Simulation summary

Cu<sub>9</sub>SbAs<sub>2</sub>S<sub>12</sub> (space group I-42m), Ge-on-As substitution, on 1 of 4 sublattice sites by PBEsol (remark: doubtful: it relaxed to a cell whose proportions differ from the given one's by over 8%) -> DOS near E<sub>F</sub> (about ±0.4 eV) 0.316 states/eV per atom
Ca2Ir3O8 (space group R-3m), neutral Ca interstitial, 26-atom cell by r²SCAN -> greatest distance moved by any host atom 0.393 Å
2H-MoS<sub>2</sub> (space group P6<sub>3</sub>/mmc), Ga-on-Mo substitution, on 1 of 8 sublattice sites by PET-OMat-S (machine-learned potential) (remark: doubtful: it includes the strain energy of another functional's geometry) -> substitutional energy 4.26 eV
rocksalt PbS, Ge-on-S substitution, on 1 of 16 sublattice sites by rVV10 -> calculated HOMO-LUMO energy gap ΔE<sub>HL</sub> 0.000 eV
Mg<sub>4</sub>STe<sub>3</sub> (space group Pmm2) by HSE06 -> calculated widest band gap in the vicinity of the Fermi level 2.626 eV, calculated HOMO-LUMO energy gap ΔE<sub>HL</sub> 2.626 eV
(110)-oriented double perovskite NaBa<sub>2</sub>O<sub>6</sub>I surface, film thickness 11.7 Å by PBEsol+D3 -> calculated E<sub>g</sub> (direct) 2.345 eV
LaY4Al2 (space group R-3m), (10-11) surface, 4.5 Å film by HISS -> work function Φ 3.20 eV
SrPbZnReO<sub>6</sub> (space group I-4) by WC (remark: doubtful: it includes the strain energy of another functional's geometry) -> Sr<sub>2</sub>ZnReO<sub>6</sub>–Pb<sub>2</sub>ZnReO<sub>6</sub> mixing energy (I4/m endmembers as reference) 1.056 meV per atom
Zn<sub>4</sub>Al (space group C2/m) by PBEsol -> lattice parameter a 4.800 Å, b-axis length 2.727 Å, c lattice constant 11.25 Å, theoretical density 6.563 g/cm3, mean nearest-neighbor separation 2.704 Å, average nearest-neighbor distance around Al (CN = 12) 2.765 Å
MgPb<sub>3</sub>S<sub>4</sub> (space group R-3m) by PBEsol (remark: without LO-TO splitting) -> highest optical phonon frequency at Γ 278 cm-1
Ba<sub>3</sub>ScTi<sub>2</sub>O<sub>9</sub> (space group P-3m1), neutral O monovacancy (next to 1 Sc and 1 Ti), 30-atom supercell, referenced to the pure elements by MACE-MPA-0 (machine-learned potential) -> defect formation enthalpy ΔH<sub>f</sub> 0.96 eV
Lu<sub>4</sub>Zr<sub>3</sub>O<sub>12</sub> (space group P-1), neutral Zr-on-Lu antisite (site 1 of 2), calculated in a cell of 38 atoms by LDA -> total spin magnetic moment of the cell 0.996 μ_B, max. atomic spin moment m<sub>s</sub> 0.307 μ_B
Zn<sub>2</sub>SnSe<sub>3</sub>S (space group Cm) by PET-MAD-S 1.6 (machine-learned potential) -> ΔE<sub>f</sub> -0.68 eV/atom
ZrTa4C5 (space group I4/mmm) by r2SCAN+SOC -> DOS near E<sub>F</sub> (about ±0.4 eV) 0.286 states/eV per atom
CaScSe2 (space group P4/mmm), (110) surface, 8.4 Å film by MACE-MPA-0 (machine-learned potential) -> E<sub>surf</sub> 0.35 J/m^2
NbMo<sub>3</sub> (space group P4/mmm), Ti-on-Nb substitution, on 1 of 8 sublattice sites by PBEsol -> substitutional energy -0.21 eV
Ti<sub>3</sub>N (space group R-3c), neutral Ti monovacancy, calculated in a cell of 32 atoms by HSE06 -> DOS near E<sub>F</sub> (about ±0.4 eV) 0.519 states/eV per atom
Ta<sub>2</sub>Ru (space group Cmcm), neutral Ta monovacancy (next to 4 Ru and 10 Ta), calculated in a cell of 36 atoms by r²SCAN -> DOS near E<sub>F</sub> (about ±0.4 eV) 0.703 states/eV per atom
(100)-oriented Hf<sub>2</sub>Ta<sub>3</sub>Si<sub>4</sub> surface (space group P2<sub>1</sub>/c), film thickness 12.8 Å by r²SCAN -> E<sub>surf</sub> 2.01 J/m^2
GaAlNP (space group Pmc2<sub>1</sub>) by PBEsol -> ΔE<sub>f</sub> -0.59 eV/atom
MnCoCdSi (space group P4mm) by PBEsol -> net magnetic moment μ 0.62 μB per atom
La<sub>2</sub>Pd<sub>4</sub>InAl (space group P-3m1) by OFR2 -> DOS near E<sub>F</sub> (about ±0.4 eV) 0.547 states/eV per atom
Zn4S2SeTe (space group Pm), Al substituting for Zn (next to 3 S and 1 Se), under -2.4% of biaxial strain in the (001) plane ({10-10} on the underlying hexagonal axes), 12.5% Al by M11-L -> calculated widest band gap in the vicinity of the Fermi level 0.795 eV, calculated HOMO-LUMO energy gap ΔE<sub>HL</sub> 0.000 eV
β-NiB<sub>4</sub>O<sub>7</sub>, Si-on-B substitution (site 2 of 2), on 1 of 16 sublattice sites by DD-r2SCANH -> calculated HOMO-LUMO energy gap ΔE<sub>HL</sub> 1.115 eV, total spin magnetic moment of the cell 7 μ_B, max. atomic spin moment m<sub>s</sub> 1.791 μ_B